First-principles data

DFT-PBEsol gives a (110)-oriented Li3In surface in Fm-3m, no. 225 (9.4 Å film) (remark: doubtful: it includes the strain energy of another functional's geometry) an E_surf of 0.73 J m⁻². rev-vdW-DF2 gives Si2WGeO8 in I-42m, no. 121 an average volume per atom of 12.4 Å³ per atom. PET-MAD-S 1.6 (machine-learned potential) predicts that a (101)-oriented surface of CuO (copper(II) oxide) in P4_2/mmc, no. 131 (5.0 Å film) has an E_surf of 0.67 J m⁻². DFT (LDA) gives the (110) surface of thortveitite-type In2Ge2O7 in C2/m (15.9 Å film) (remark: doubtful: it includes the strain energy of another functional's geometry) an E_surf of 1.26 J m⁻². PET-OMat-S (machine-learned potential) gives a neutral Nb-on-Ti antisite in TiNbMoSi6 in P2 (36-atom cell, from the pure elements) an energy of formation of 0.13 eV. DFT-PBEsol predicts that a neutral N interstitial in θ-TaN in P-6m2 (36-atom cell, N-rich) has an energy of formation of 4.39 eV. MACE-MPA-0 (machine-learned potential) gives ordered Al0.5Ga0.5Sb in Pmn2_1, no. 31 a bulk modulus B0 of 51 GPa. DFT-PBEsol gives Si3GeN4O2 in P1, no. 1 an average volume per atom of 12.4 Å³ per atom. DFT-PBEsol predicts that SnSi5C6 in Pm, no. 6 has a volumetric mass density of 4.103 g/cm^3, a ⟨dNN⟩ of 1.897 Å, an a-axis length of 5.479 Å, a unit-cell edge length b of 3.157 Å, a c lattice constant of 7.750 Å and an angle β between the conventional lattice vectors a and c of 90.03 degrees. DFT (LDA) predicts that a substitutional nitrogen impurity at the oxygen site in rutile-type silicon dioxide (12.5% N) has a total magnetic moment per cell of 0.906 μ_B and a largest local magnetic moment (spin contribution) of 0.684 μ_B. DFT-PBE predicts that a substitutional arsenic impurity at the antimony site in ZrTiAl2Sb2 in F222, no. 22 (12.5% As) has a DOS near EF (about ±0.4 eV) of 0.474 states/eV per atom. DFT-PBE predicts that CuAu-ordered AlGaN2 in P-4m2 (remark: doubtful: it includes the strain energy of another functional's geometry) has a ΔH_mix relative to GaN (F-43m) and AlN (F-43m) of 1.913 meV atom⁻¹. PET-OMAD-S (machine-learned potential) predicts that a (001)-oriented Au6Ag surface in C2/m, no. 12 (19.1 Å film) has an E_surf of 1.20 J m⁻². rev-vdW-DF2 predicts that ordered SnSe0.875S0.125 in Cm, no. 8 has a volumetric mass density of 5.906 g/cm^3, a ⟨dNN⟩ of 2.747 Å, an a-axis length of 8.827 Å, a unit-cell edge length b of 8.377 Å, a c lattice constant of 11.67 Å and an angle β between the conventional lattice vectors a and c of 90.01 degrees. DFT (LDA) predicts that the (111) surface of L12 PdCu3 in Pm-3m (6.4 Å film) has a workfunction of 5.26 eV. DFT-PBEsol gives a neutral tin-on-silicon antisite (site 5 of 8) in ordered Si0.5Ge0.4375Sn0.0625 in Cm, no. 8 (48-atom cell) a calculated E_LUMO − E_HOMO of 0.074 eV.